Calculated properties

DFT-r2SCAN gives PdBiAs2 (C2/m) a first-neighbor distance r(As–As) of 2.47 Å, a distance between the nearest palladium and arsenic atoms of 2.49 Å and a distance between the nearest palladium and bismuth atoms of 2.88 Å.
DFT-r2SCAN gives Rb2KHg2F7 (I4/mmm, tetragonal) a distance between the nearest mercury and fluorine atoms of 2.24 Å, a distance between the nearest rubidium and fluorine atoms of 2.70 Å and a distance between the nearest potassium and fluorine atoms of 3.11 Å.
DFT-r2SCAN gives Au7Ge (Fm-3m) a first-neighbor distance r(Au–Au) of 2.92 Å and a distance between the nearest gold and germanium atoms of 2.92 Å.
DFT-r2SCAN gives Sc6SbSe2S3 (C2/m, monoclinic) a distance between the nearest scandium and sulfur atoms of 2.57 Å, a distance between the nearest scandium and selenium atoms of 2.78 Å and a distance between the nearest scandium and antimony atoms of 2.85 Å.
DFT-r2SCAN predicts that CuAs2O6 (P42/mnm) has a distance between the nearest arsenic and oxygen atoms of 1.83 Å and a distance between the nearest copper and oxygen atoms of 1.96 Å.
r²SCAN+rVV10 predicts that C20H18O (P-1, triclinic) has a distance between the nearest carbon and hydrogen atoms of 1.08 Å, a distance between the nearest carbon and oxygen atoms of 1.22 Å and a first-neighbor distance r(C–C) of 1.35 Å.
r²SCAN+U predicts that CsTl2UCl6 (R3) has a distance between the nearest uranium and chlorine atoms of 2.77 Å, a distance between the nearest thallium and chlorine atoms of 3.14 Å and a distance between the nearest cesium and chlorine atoms of 3.40 Å.
r²SCAN+rVV10 predicts that C15H19IN2O4S2 (P1, triclinic) has a distance between the nearest carbon and sulfur atoms of 1.68 Å and a distance between the nearest hydrogen and iodine atoms of 2.59 Å.
DFT-r2SCAN predicts that Th3WN6 (Cmc21) has a distance between the nearest tungsten and nitrogen atoms of 1.86 Å and a distance between the nearest thorium and nitrogen atoms of 2.30 Å.
r²SCAN+rVV10 gives C12H24Br8Fe3N24 (P-3, trigonal) a distance between the nearest carbon and hydrogen atoms of 1.08 Å, a first-neighbor distance r(N–N) of 1.29 Å, a distance between the nearest carbon and nitrogen atoms of 1.33 Å, a distance between the nearest iron and nitrogen atoms of 1.96 Å and a distance between the nearest iron and bromine atoms of 2.33 Å.
DFT-r2SCAN predicts that Hf2Zr4Ti (C2/m) has a distance between the nearest zirconium and titanium atoms of 3.07 Å and a first-neighbor distance r(Hf–Hf) of 3.11 Å.
DFT-r2SCAN gives YNbC2 (Pnma) a distance between the nearest niobium and carbon atoms of 2.14 Å and a distance between the nearest yttrium and carbon atoms of 2.50 Å.
r²SCAN+rVV10 gives RaCdOSe (P6_3mc, hexagonal) a distance between the nearest cadmium and oxygen atoms of 2.11 Å, a distance between the nearest radium and oxygen atoms of 2.63 Å and a distance between the nearest cadmium and selenium atoms of 2.70 Å.
r²SCAN+rVV10 predicts that MnH2Te2 (C2/m, monoclinic) has a first-neighbor distance r(H–H) of 0.75 Å and a distance between the nearest manganese and tellurium atoms of 2.70 Å.
DFT-r2SCAN predicts that Zn2(OH)3Cl (Pnma, orthorhombic) has a distance between the nearest oxygen and hydrogen atoms of 0.97 Å, a distance between the nearest zinc and oxygen atoms of 2.05 Å and a distance between the nearest hydrogen and chlorine atoms of 2.27 Å.
r²SCAN+U gives SnWF5 (C2/c, monoclinic) a distance between the nearest tungsten and fluorine atoms of 2.07 Å and a distance between the nearest tin and fluorine atoms of 2.16 Å.
r²SCAN+rVV10 gives Bi4Te2O9Br2 (P4mm, tetragonal) a distance between the nearest tellurium and oxygen atoms of 1.86 Å, a distance between the nearest bismuth and oxygen atoms of 2.25 Å and a distance between the nearest bismuth and bromine atoms of 3.26 Å.
r²SCAN+U predicts that InGa2NpI6 (R3, rhombohedral) has a distance between the nearest neptunium and iodine atoms of 3.12 Å, a distance between the nearest gallium and iodine atoms of 3.24 Å and a distance between the nearest indium and iodine atoms of 3.45 Å.
DFT-r2SCAN gives ordered Ti2Ge0.5Si0.5N (P-6m2, hexagonal) a distance between the nearest titanium and nitrogen atoms of 2.09 Å, a distance between the nearest titanium and silicon atoms of 2.65 Å and a distance between the nearest titanium and germanium atoms of 2.70 Å.
r²SCAN+rVV10 gives Ba8As4OF2 (I4/mmm, tetragonal) a distance between the nearest barium and oxygen atoms of 2.54 Å, a distance between the nearest barium and fluorine atoms of 2.58 Å and a distance between the nearest barium and arsenic atoms of 3.25 Å.
DFT-r2SCAN gives BaMg6Al2 (P4/mmm, tetragonal) a first-neighbor distance r(Al–Al) of 2.69 Å, a distance between the nearest magnesium and aluminum atoms of 2.86 Å, a first-neighbor distance r(Mg–Mg) of 3.13 Å and a distance between the nearest barium and aluminum atoms of 3.66 Å.
DFT-r2SCAN gives Sc6Zn2Al (Immm) a first-neighbor distance r(Zn–Zn) of 2.42 Å, a distance between the nearest scandium and zinc atoms of 2.68 Å and a distance between the nearest scandium and aluminum atoms of 2.91 Å.
r²SCAN+rVV10 predicts that RuSe2Br6 (C2/m) has a distance between the nearest selenium and bromine atoms of 2.36 Å, a distance between the nearest ruthenium and selenium atoms of 2.40 Å and a distance between the nearest ruthenium and bromine atoms of 2.56 Å.
DFT-r2SCAN predicts that TiTa4Nb4 (I4/mmm, tetragonal) has a distance between the nearest tantalum and niobium atoms of 2.85 Å and a distance between the nearest titanium and tantalum atoms of 2.86 Å.
DFT-r2SCAN predicts that La2NiPdN (P4/mmm) has a distance between the nearest nickel and nitrogen atoms of 1.84 Å, a distance between the nearest lanthanum and nitrogen atoms of 2.59 Å and a distance between the nearest lanthanum and palladium atoms of 3.18 Å.
DFT-r2SCAN predicts that Ag7SbSe6 (R3, rhombohedral) has a distance between the nearest silver and selenium atoms of 2.66 Å and a distance between the nearest antimony and selenium atoms of 2.74 Å.
DFT-r2SCAN predicts that Ba2In4GaSn3 (P-4m2, tetragonal) has a distance between the nearest indium and tin atoms of 2.86 Å, a distance between the nearest indium and gallium atoms of 2.92 Å and a distance between the nearest barium and gallium atoms of 3.73 Å.
DFT-r2SCAN gives Ca2Ni6SiB (R-3m, rhombohedral) a distance between the nearest nickel and boron atoms of 1.95 Å, a distance between the nearest nickel and silicon atoms of 2.31 Å and a distance between the nearest calcium and nickel atoms of 2.91 Å.
DFT-r2SCAN predicts that Sr12Ag6In (Im-3, cubic) has a first-neighbor distance r(Ag–Ag) of 2.77 Å, a distance between the nearest strontium and silver atoms of 3.18 Å and a distance between the nearest strontium and indium atoms of 3.90 Å.
DFT-r2SCAN predicts that hexagonal PuH3 (P63/mmc) has a first-neighbor distance r(H–H) of 2.12 Å and a distance between the nearest plutonium and hydrogen atoms of 2.17 Å.
DFT-r2SCAN gives TiNiPdAu (I-4m2) a distance between the nearest nickel and gold atoms of 2.73 Å, a distance between the nearest titanium and nickel atoms of 2.73 Å and a distance between the nearest titanium and palladium atoms of 2.73 Å.
DFT-r2SCAN gives ThCr2Si2 (I4/mmm, tetragonal) a first-neighbor distance r(Si–Si) of 2.42 Å, a distance between the nearest chromium and silicon atoms of 2.50 Å and a distance between the nearest thorium and silicon atoms of 3.17 Å.